At the DFT-LDA level, a nanosheet of NbWS2Se2 in Cm, #8 (1 layer) shows a density of electronic states g(E) within roughly 0.2 eV on either side of the Fermi level of 0.570 states/eV per atom.

According to GGA-PBEsol, a (010)-oriented surface of VMnB2 in Amm2, #38 (9.0 Å film) (remark: doubtful) has a magnetic moment of 0.05 μB/atom.

At the r²SCAN level, a neutral F vacancy in RbCaF3 in Pm-3m (40-atom cell) shows an average displacement of first-nearest-neighbor atoms away from the defect site of -0.011 Å and a maximum atomic displacement in the host lattice of 0.118 Å.

According to EAM (force field), a (001)-oriented surface of W2Mo in Fmmm, #69 (13.5 Å film) has a γ_surf of 2.68 J m-2.